DFT results

Calculations on the transition state of the gas-phase ligand exchange MoO2(acac)2 + SiH3N(CH3)2 → MoO2(N(CH3)2)(acac) + SiH3OC(CH3)(CHC(CH3)(O)) (singlet path, step 1 of 2; acac: acetylacetonate) with ωB97X-D3(BJ) yield a d(Mo–O) for the bond broken by the reaction of 2.23 Å, a Mayer bond order of the reaction's scissile Mo–O bond of 0.55, a d(Si–N) for the bond broken by the reaction of 1.84 Å, a Mayer bond order of the reaction's scissile Si–N bond of 0.77, a r(Mo–N) for the bond made in the reaction of 2.29 Å and a Mayer bond index of the Mo-N bond that the reaction creates of 0.44.
With r2SCAN meta-GGA, we obtain for the recoil ejection of InF from the surface of fluorinated bixbyite In2O3(111), with 10.1 F per nm² (outward normal kick, whole InF moiety with shared ligands, anchored by 2 In-O, 3 In-F and 1 F-In bonds, In 1.32 Å below the highest atom, 1.78 nm² cell, 0 K) an average QTAIM charge of the F atoms directly bonded to it before the impulse of -0.75 e, an average QTAIM charge of the In atoms directly bonded to it before the impulse of 2.02 e and an average QTAIM charge of the O atoms directly bonded to it before the impulse of -1.25 e.
Calculations on an O atom (bonded to 1 In and 3 Zn; 3.81 Å from the defect) at an O vacancy holding one H (charge +1; as H on metal; the missing O was bonded to 2 In and 2 Zn; nearest metals Zn at 1.8 Å, In at 2.0 Å, In at 2.5 Å, Zn at 2.7 Å and In at 3.5 Å) in amorphous In-Ga-Zn oxide (In:Ga:Zn = 2:1:3) with r2SCAN meta-GGA (remark: such values missed their lab check; a learned potential made the glass) yield a ¹⁷O quadrupolar coupling constant C_Q of 2.97 MHz and an asymmetry parameter of the nuclear quadrupole interaction of 0.54.
With LAK on r²SCAN geometries, we obtain for Si3Ge (P-4m2) with Bi on 1.04% of the Si sites (3.8×10²⁰ cm⁻³) (ordered alloy, periodic array of neutral dopants, site beside 2 Si and 2 Ge, at the undoped r2SCAN lattice, site symmetry mm2, no spin-orbit coupling) (remark: not checked against measurements; another form is close in energy, and other methods may prefer it) a zone-folding-corrected Fermi velocity ratio vF(doped)/vF(undoped band) of 0.95, an unfolded spectral weight at the Fermi wave vector kF of 86 %, a relative Bi weight in the band's Fermi-surface states of 4.7 % and a contribution of the replaced host atom to the band at the Fermi surface before doping of 0.7 %.
With RPBE ΔSCF on r²SCAN+rVV10 geometries, we obtain for a Mo atom (bonded to O and 4 Cl, and to O of the surface) of intact adsorbed MoOCl4 on Ir(111), with a quarter layer of O in fcc hollows (2×2) (coverage 0.98 per nm²) (remark: not checked against measurements; at best metastable, as a reacted form is lower; less sure for a transition metal in a compound) a ΔBE(Mo 3d5/2) vs. Mo bonded to O and 4 Cl in MoOCl4(g) (adsorbate-free surface work function added) of -4.42 eV.
With r2SCAN meta-GGA, we obtain for P on Ge's site next to S on Ge's site in diamond-cubic Ge (Fd-3m) (at the measured lattice, charge +1, C3v symmetry, atom: the defect's P, with 3 Ge as neighbours) an ωE (stiffest axis, all other atoms clamped) of 317 cm^-1, an Einstein wavenumber along the intermediate principal axis (all other atoms fixed) of 317 cm^-1 and an Einstein wavenumber along the softest principal axis (all other atoms fixed) of 239 cm^-1.
Calculations on a threefold-coordinated Sb bonded to two N and one O, in place of a Si dangling bond, near the Si4O5N2/Si(001) interface (4.1 Å from interface 1 on the amorphous Si4O5N2 side) with r2SCAN meta-GGA (remark: one site in one model; not checked against measurements) yield a passivation reaction energy (negative if exothermic) exchanging atoms with rhombohedral Sb and Si (Fermi level at mid-gap of Si) of 2.52 eV.
With LAK on r²SCAN geometries, we obtain for an O atom (neighbours Ga at 1.87 Å (which has 5 O), In at 2.09 Å (5 O), In at 2.12 Å (5 O); 2.28 Å from the defect) at an O vacancy (charge +2; the missing O was bonded to 2 In and 2 Ga; nearest metals Ga at 2.0 Å, Ga at 2.1 Å, In at 2.4 Å, In at 2.5 Å and Ga at 3.2 Å) in non-crystalline In-Ga oxide of metal composition In:Ga = 1:1 (remark: such values missed their lab check; a learned potential made the glass; the sign means little, as η is near 1) a ¹⁷O quadrupolar coupling constant C_Q of 3.56 MHz and an asymmetry parameter of the nuclear quadrupole interaction of 0.94.